Calculations on monoclinic Cd<sub>3</sub>ZnS<sub>3</sub>Se (Pm) with r2SCAN yield an enthalpy of formation of -0.82 eV/atom.
Calculations on Sr2PbZrO6 (P4/mmm) with PBEsol yield an enthalpy of formation of -2.53 eV/atom.
Calculations on Au3Cd3AlAs (Pmm2) with SevenNet-0 (machine-learned potential) yield an enthalpy of formation of -0.12 eV/atom.
Calculations on SnGeTe2 (Imma) with r2SCAN yield an enthalpy of formation of -0.11 eV/atom.
Calculations on WRuO4 (P-421m) with PBE (remark: doubtful: it includes the strain energy of another functional's geometry) yield an enthalpy of formation of -1.58 eV/atom.
Calculations on orthorhombic HfTi<sub>2</sub>TaSi<sub>4</sub> (Pmmm) with r2SCAN yield an enthalpy of formation of -0.41 eV/atom.
Calculations on rhombohedral SnGe<sub>2</sub>Sb<sub>2</sub>S<sub>6</sub> (R3m) with rSCAN (remark: doubtful: it includes the strain energy of another functional's geometry) yield an enthalpy of formation of -0.21 eV/atom.
Calculations on InNbC2 (P63mc) with PET-OMAD-S (machine-learned potential) yield an enthalpy of formation of 0.55 eV/atom.
Calculations on hexagonal Ag<sub>6</sub>NAs (P-6m2) with PBEsol yield an enthalpy of formation of 0.55 eV/atom.
With LAK, we obtain for cubic PbBF<sub>4</sub>I (F-43m) an enthalpy of formation of -2.46 eV/atom.
With rSCAN, we obtain for monoclinic ZrHfSi<sub>2</sub> (Pm) (remark: doubtful: it includes the strain energy of another functional's geometry) an enthalpy of formation of -0.93 eV/atom.
Calculations on monoclinic K<sub>2</sub>TaNbO<sub>6</sub> (Pm) with revTPSS (remark: doubtful: it includes the strain energy of another functional's geometry) yield an enthalpy of formation of -2.57 eV/atom.
With SCAN, we obtain for rhombohedral Li<sub>2</sub>TaSbO<sub>6</sub> (R3) (remark: doubtful: it includes the strain energy of another functional's geometry) an enthalpy of formation of -2.42 eV/atom.
With PBE, we obtain for InGa5P6 (Cm) an enthalpy of formation of -0.38 eV/atom.
With LDA, we obtain for monoclinic Ni<sub>3</sub>Al<sub>4</sub> (C2/m) (remark: doubtful: it includes the strain energy of another functional's geometry) an enthalpy of formation of -0.45 eV/atom.
With PET-MAD-S 1.6 (machine-learned potential), we obtain for tetragonal Ag<sub>2</sub>AlGaS<sub>4</sub> (I-4) an enthalpy of formation of -0.80 eV/atom.
Calculations on orthorhombic WNbCN (Pmm2) with PET-MAD-S 1.6 (machine-learned potential) yield an enthalpy of formation of -0.64 eV/atom.
With PET-OMat-S (machine-learned potential), we obtain for trigonal Nb<sub>2</sub>Ge (P-3m1) an enthalpy of formation of 0.00 eV/atom.
Calculations on a sheet of InBiSTe2 with PW91 (remark: doubtful: it includes the strain energy of another functional's geometry) yield an enthalpy of formation of -0.26 eV/atom.
Calculations on LaYAl2O6 (P4/mmm) with MACE-MPA-0 (machine-learned potential) yield an enthalpy of formation of -3.40 eV/atom.
With rSCAN, we obtain for rhombohedral Co<sub>8</sub>GeSi<sub>7</sub> (R3) (remark: doubtful: it includes the strain energy of another functional's geometry) an enthalpy of formation of -0.44 eV/atom.
When ZrSiO4 (zircon, I41/amd) is measured, the formation enthalpy is -2023.8 kJ/mol (298 K). Calculations on ZrSiO4 (P-4m2) with r2SCAN (remark: doubtful: it includes the strain energy of another functional's geometry) yield an enthalpy of formation of -2.81 eV/atom.
With optB88-vdW, we obtain for trigonal Sn<sub>3</sub>S<sub>2</sub>Se (P-3m1) an enthalpy of formation of -0.57 eV/atom.
With r2SCAN, we obtain for trigonal Nb<sub>2</sub>Sn<sub>2</sub>S<sub>3</sub>Se<sub>5</sub> (P3m1) (remark: doubtful: it includes the strain energy of another functional's geometry) an enthalpy of formation of -0.54 eV/atom.
Calculations on TiMoN2 (P63/mmc) with PBE (remark: doubtful: it includes the strain energy of another functional's geometry) yield an enthalpy of formation of -0.97 eV/atom.
With PBE, we obtain for rhombohedral NaLiNb<sub>2</sub>S<sub>6</sub> (R32) an enthalpy of formation of -0.89 eV/atom.
With optB88-vdW, we obtain for orthorhombic AuGaSTe (Fmmm) an enthalpy of formation of 0.00 eV/atom.
With rVV10, we obtain for Sn2SSe (Amm2) an enthalpy of formation of -0.52 eV/atom.
Calculations on monoclinic In<sub>2</sub>GaAlO<sub>6</sub> (Cm) with PBEsol yield an enthalpy of formation of -1.97 eV/atom.
With MACE-MPA-0 (machine-learned potential), we obtain for monoclinic Fe<sub>2</sub>CoNi (P2/m) an enthalpy of formation of 0.04 eV/atom.
With PBE, we obtain for orthorhombic V<sub>2</sub>CoBC (Pnnm) an enthalpy of formation of -0.41 eV/atom.
With SevenNet-l3i5 (machine-learned potential), we obtain for monoclinic Sc<sub>3</sub>SbSe<sub>3</sub>Te<sub>3</sub> (Cm) an enthalpy of formation of -1.11 eV/atom.